Within PBEsol (partly with r²SCAN force constants) + T-matrix and Boltzmann transport, Al incorporated on the C sublattice (Al_C) in 4H-SiC (4H polytype, hexagonal (h) C site, charge +4, 1 unpaired electron, Al relaxed off the site, like an interstitial beside a vacancy, no free-carrier scattering, 1e20 defects/cm³, averaged over directions) (remark: the same calculation in r2SCAN missed its lab check on dopants that give free carriers; the defect's scattering is probably a little low; leaves out scattering by the defect's spin or reorientation; rough, as its electronic state depends on the k-points; sensitive to a small gap between the defect's levels) is found to have a κ_lat at 300 K with boundary scattering (L = 20 nm) of 19.9 W/m-K, a κ_lat at 300 K with boundary scattering (L = 100 nm) of 35.5 W/m-K and a κ_lat at 300 K with boundary scattering (L = 1000 nm) of 54.5 W/m-K.